DFT results

Mg11InY16Ga4 [I4/mmm, #139] by LDA → DOS within ~0.4 eV of E_F 0.875 states/eV per atom
Cu4ZnCdAl2Te8 [Amm2, #38] by r2SCAN → DOS within ~0.4 eV of E_F 0.467 states/eV per atom, mixing enthalpy with respect to I-42m Cu2ZnAlTe4 and I-42m Cu2CdAlTe4 2.535 meV per atom
CaY2HfP4 [P2/m], Sc substituting for Hf, 1 in 4 by TM → DOS within ~0.4 eV of E_F 0.211 states/eV per atom
Ti4MnAu3 [P4/mmm, #123], Zr_Ti (13-fold site), 12.5% Zr by PBEsol → DOS within ~0.4 eV of E_F 0.983 states/eV per atom, spin polarisation in the vicinity of the Fermi level 0.83 %, highest spin magnetic moment among all atomic sites 0.462 μB
Nb3VTe8, Sb substituting for Te (next to 2 Nb and 1 V) in a sheet, 12.5% Sb by r²SCAN+rVV10 (remark: not the ground state) → DOS within ~0.4 eV of E_F 0.524 states/eV per atom, spin polarisation in the vicinity of the Fermi level 19.04 %, net magnetic moment of the simulation cell (spin only) 2.554 μB, highest spin magnetic moment among all atomic sites 1.878 μB
BiGaSnTe [R3m, #160], neutral Bi_Ga, 28-atom cell by r²SCAN+D3(BJ) → DOS within ~0.4 eV of E_F 0.071 states/eV per atom
CaLa2CoBi [P2/m], Ba substituting for La, 1 in 12 by r2SCAN → DOS within ~0.4 eV of E_F 0.529 states/eV per atom
LaAl3Si [I4mm, #107] by vdW-DF-cx → DOS within ~0.4 eV of E_F 0.467 states/eV per atom
Zr3NO [R-3, #148], neutral V_Zr, 30-atom cell by HSEsol → DOS within ~0.4 eV of E_F 0.356 states/eV per atom
HfZr2Cu [P4/mmm, #123], neutral Zr_i, 32-atom cell by LDA → DOS within ~0.4 eV of E_F 1.009 states/eV per atom
Be4B [P4/nmm, #129], Zn_Be (11-fold site), 6.25% Zn by r²SCAN+D4 → DOS within ~0.4 eV of E_F 0.093 states/eV per atom
Ir2Zn2B [P4/mbm], neutral Ir vacancy, 40-atom cell by r2SCAN → DOS within ~0.4 eV of E_F 0.299 states/eV per atom
L21 VRu2Ga, Fe_Ru, 1 in 16 by PBEsol → DOS within ~0.4 eV of E_F 0.328 states/eV per atom
CrIr5 [Cmmm], W substituting for Cr, 1 in 6 by MGGAC → DOS within ~0.4 eV of E_F 0.755 states/eV per atom, spin polarisation in the vicinity of the Fermi level 22.78 %, net magnetic moment of the simulation cell (spin only) 7.133 μB, highest spin magnetic moment among all atomic sites 2.468 μB
Sc3ZrSn2 [P-4m2, #115] by PBEsol → DOS within ~0.4 eV of E_F 0.854 states/eV per atom
Zn15In [P-6m2, #187] by PBEsol → DOS within ~0.4 eV of E_F 0.218 states/eV per atom
In2Al2NAs3 [Amm2, #38], neutral V_Al, 32-atom cell by r2SCAN → DOS within ~0.4 eV of E_F 0.285 states/eV per atom
bcc Fe [Im-3m, #229], Sb_Fe, 1 in 32 by LDA → DOS within ~0.4 eV of E_F 0.981 states/eV per atom, spin polarisation in the vicinity of the Fermi level 25.42 %, net magnetic moment of the simulation cell (spin only) 64.33 μB, highest spin magnetic moment among all atomic sites 2.119 μB
FeCo2Ni4 [Cm, #8] by r2SCAN → DOS within ~0.4 eV of E_F 0.942 states/eV per atom, spin polarisation in the vicinity of the Fermi level -70.63 %, highest spin magnetic moment among all atomic sites 2.868 μB
ZrMo3S6Te2 [P3m1, #156] by MS-PBEl → DOS within ~0.4 eV of E_F 0.207 states/eV per atom
ScHf2TaC4 [P2/m, #10], neutral Sc_Ta, 32-atom cell by OFR2 → DOS within ~0.4 eV of E_F 0.221 states/eV per atom
Ta2GaC MAX phase [P63/mmc], Mn substituting for Ta, 1 in 16 by r2SCAN → DOS within ~0.4 eV of E_F 0.334 states/eV per atom, spin polarisation in the vicinity of the Fermi level 1.83 %, net magnetic moment of the simulation cell (spin only) 3.629 μB, highest spin magnetic moment among all atomic sites 3.420 μB
Zr4AlC2Sb [P-6m2, #187], neutral Al_Zr (site 2 of 2), 32-atom cell by HISS → DOS within ~0.4 eV of E_F 0.329 states/eV per atom
BaZn2GaP [I4mm, #107], neutral Ga_Zn, 25-atom cell by WC → DOS within ~0.4 eV of E_F 0.222 states/eV per atom
Nb5Se4 [I4/m], Lu substituting for Nb (12-fold site), 1 in 15 by r²SCAN+SOC → DOS within ~0.4 eV of E_F 0.548 states/eV per atom
Y8GeAs4S3 [R-3m, #166], Sn_As (site 2 of 2), 1 in 8 by r2SCAN → DOS within ~0.4 eV of E_F 0.207 states/eV per atom
Sr6RhGa2 [P31m, #157], neutral V_Sr (11-fold site), 27-atom cell by optB88-vdW → DOS within ~0.4 eV of E_F 0.757 states/eV per atom
MgLaSn [P63/mmc], neutral Mg-on-Sn antisite, 36-atom cell by PBEsol → DOS within ~0.4 eV of E_F 0.563 states/eV per atom
A15 Nb3Si, Ga_Si, 1 in 8 by LDA → DOS within ~0.4 eV of E_F 1.100 states/eV per atom
Hf2Zr5NbN8 [P2/m, #10], neutral Nb_Zr (site 2 of 2), 32-atom cell by r2SCAN → DOS within ~0.4 eV of E_F 0.321 states/eV per atom
Zr6NiGa2 [P-62m, #189], neutral V_Zr (14-fold site), 27-atom cell by HSE06 → DOS within ~0.4 eV of E_F 0.764 states/eV per atom
Mg2TiPd9 [P4/mmm, #123] by r2SCAN → DOS within ~0.4 eV of E_F 0.797 states/eV per atom